Crystal & System & Functional & Remark & Result \\
\hline
a 4-layer stack of GaS in AbbA BaaB AbbA BaaB stacking & sites lettered from the bottom, anions in capitals & DFT-LDA & not checked against measurements & interlayer distance between the facing atomic planes of layers 1 and 2 from the bottom 3.053 angstrom; interlayer distance between the facing atomic planes of layers 2 and 3 from the bottom 3.050 angstrom; interlayer distance between the facing atomic planes of layers 3 and 4 from the bottom 3.053 angstrom \\
MoSe$_{2}$ multilayer of 5 layers stacked AbA CaC AbA BcB CaC & atomic planes listed from the bottom, A/B/C for anions and a/b/c for cations & optB86b-vdW & not checked against measurements; sensitive to the choice of valence shells & interlayer distance between the facing atomic planes of layers 1 and 2 from the bottom 3.169 angstrom; interlayer distance between the facing atomic planes of layers 2 and 3 from the bottom 3.170 angstrom; interlayer distance between the facing atomic planes of layers 3 and 4 from the bottom 3.168 angstrom; interlayer distance between the facing atomic planes of layers 4 and 5 from the bottom 3.168 angstrom \\